Computed values

Calculations on a neutral vacancy on the iridium sublattice (site 4 of 5) in IrRu in Cm, no. 8 (30-atom supercell, Ir-rich conditions) with PET-MAD-S 1.6 (machine-learned potential) yield a formation enthalpy of 2.28 eV.

Calculations on a neutral iridium antisite on the niobium site in AlIrFeNb in F-43m, no. 216 (supercell size: 32 atoms, reference: pure elements) with DFT-LDA yield a formation enthalpy of 1.24 eV.

With OFR2, we obtain for a neutral boron antisite on the aluminum site in AlNb<sub>4</sub>B in P4/mcc, no. 124 (supercell size: 24 atoms, reference: pure elements) (remark: doubtful: it includes the strain energy of another functional's geometry) a formation enthalpy of 0.52 eV.

Calculations on a neutral tin antisite on the silicon site (site 2 of 3) in ordered Sn<sub>0.4</sub>Si<sub>0.6</sub> in I-4m2, no. 119 (30-atom supercell, Si-rich conditions) with PET-OMat-S (machine-learned potential) yield a formation enthalpy of -0.34 eV.

Calculations on a neutral vacancy on the antimony sublattice (4-fold site) in Pd<sub>4</sub>MgSr<sub>2</sub>Sb<sub>3</sub> in P-4m2, no. 115 (supercell size: 30 atoms, reference: pure elements) with DFT-LDA (remark: doubtful: it includes the strain energy of another functional's geometry) yield a formation enthalpy of 3.86 eV.

With HSE06 hybrid DFT, we obtain for a neutral Pd vacancy (next to 11 Au and 1 Pd) in Pd3Au13 in Amm2 (32-atom cell, Pd-rich) (remark: doubtful: it includes the strain energy of another functional's geometry) a formation enthalpy of 1.16 eV.

With SevenNet-0 (machine-learned potential), we obtain for a neutral vacancy on the ruthenium sublattice (next to 5 Rh and 7 Ru) in Rh<sub>3</sub>Ru<sub>4</sub> in P6<sub>3</sub>/m, no. 176 (28-atom supercell, Ru-rich conditions) a formation enthalpy of 1.64 eV.

Calculations on a neutral vacancy on the molybdenum sublattice in CuMoTi<sub>6</sub> in I4/mmm, no. 139 (supercell size: 32 atoms, reference: pure elements) with DFT (PBEsol) yield a formation enthalpy of 1.25 eV.

With MACE-MPA-0 (machine-learned potential), we obtain for a neutral vacancy on the palladium sublattice (site 2 of 7) in In<sub>3</sub>Pd<sub>13</sub> in Amm2, no. 38 (32-atom supercell, Pd-rich conditions) a formation enthalpy of 1.22 eV.

With PET-OMat-S (machine-learned potential), we obtain for a neutral gallium antisite on the selenium site in TlSe-type In<sub>0.5</sub>Ga<sub>0.5</sub>Se (supercell size: 32 atoms, reference: pure elements) a formation enthalpy of 2.43 eV.

Calculations on a neutral vacancy on the potassium sublattice in HgK<sub>2</sub>Cs<sub>2</sub>As<sub>2</sub> in R-3m, no. 166 (supercell size: 28 atoms, reference: pure elements) with BLYP (remark: doubtful: it includes the strain energy of another functional's geometry) yield a formation enthalpy of 1.64 eV.

Calculations on a neutral gold antisite on the copper site (4-fold site) in Cu<sub>3</sub>AuBa<sub>2</sub>As<sub>4</sub> in P-4m2, no. 115 (supercell size: 40 atoms, reference: pure elements) with LDA+SOC (remark: doubtful: it includes the strain energy of another functional's geometry) yield a formation enthalpy of -0.27 eV.

Calculations on a neutral scandium antisite on the zirconium site in Bi<sub>2</sub>FeZr<sub>3</sub>Sc<sub>3</sub> in P-62m, no. 189 (supercell size: 27 atoms, reference: pure elements) with r2SCAN meta-GGA (remark: doubtful: the cells may differ in a second way, such as a distortion that only some of them made, so their differences needn't come from the stated change) yield a formation enthalpy of -0.53 eV.

Calculations on a neutral interstitial helium atom in SnBi<sub>2</sub>CaO<sub>6</sub> in R3, no. 146 (supercell size: 40 atoms, reference: pure elements) with DFT (PBEsol) yield a formation enthalpy of 0.81 eV.

Calculations on a neutral Ta-on-Hf antisite (site 3 of 3) in Hf3Zr2TaN6 in P3m1 (48-atom cell, from the pure elements) with r2SCAN meta-GGA (remark: doubtful) yield a formation enthalpy of 1.47 eV.

Calculations on a neutral germanium antisite on the iron site in FeMnCaGe<sub>2</sub> in I-4m2, no. 119 (supercell size: 25 atoms, reference: pure elements) with r2SCAN meta-GGA yield a formation enthalpy of 0.07 eV.

With r2SCAN meta-GGA, we obtain for a neutral molybdenum antisite on the niobium site in Mo<sub>5</sub>V<sub>5</sub>Nb<sub>2</sub> in C2/m, no. 12 (supercell size: 36 atoms, reference: pure elements) a formation enthalpy of -0.25 eV.

Calculations on a neutral vacancy on the antimony sublattice (next to 3 Al and 1 Ga) in AlGa<sub>2</sub>Sb<sub>3</sub> in P6<sub>3</sub>mc, no. 186 (supercell size: 36 atoms, reference: pure elements) with PET-OMat-S (machine-learned potential) yield a formation enthalpy of 3.02 eV.

With BEEF-vdW, we obtain for a neutral vacancy on the tellurium sublattice in Ca<sub>2</sub>TeO<sub>5</sub> in C2/c, no. 15 (supercell size: 32 atoms, reference: pure elements) (remark: doubtful: it includes the strain energy of another functional's geometry) a formation enthalpy of 8.46 eV.

With MACE-MPA-0 (machine-learned potential), we obtain for a neutral In-on-Cu antisite (site 2 of 2) in Cu6Zn6In in C2/m (26-atom cell, from the pure elements) a formation enthalpy of 0.97 eV.

With r2SCAN meta-GGA, we obtain for a neutral palladium antisite on the copper site (next to 4 Cu and 8 Pt) in Cu<sub>3</sub>PdPt<sub>2</sub> in P4/mmm, no. 123 (supercell size: 54 atoms, reference: pure elements) a formation enthalpy of 0.39 eV.

Calculations on a neutral tin antisite on the palladium site (site 3 of 4) in BiSn<sub>2</sub>Pd<sub>9</sub> in P4/mmm, no. 123 (supercell size: 24 atoms, reference: pure elements) with r2SCAN+SOC yield a formation enthalpy of 1.84 eV.

Calculations on a neutral zirconium antisite on the palladium site in In<sub>2</sub>PdZr in P4/mmm, no. 123 (supercell size: 32 atoms, reference: pure elements) with SCAN+rVV10 (remark: doubtful: it includes the strain energy of another functional's geometry) yield a formation enthalpy of 1.21 eV.

Calculations on a neutral vacancy on the cobalt sublattice (site 1 of 5) in NiCo<sub>14</sub>Ir in P4/mmm, no. 123 (supercell size: 32 atoms, reference: pure elements) with r2SCAN meta-GGA yield a formation enthalpy of 1.91 eV.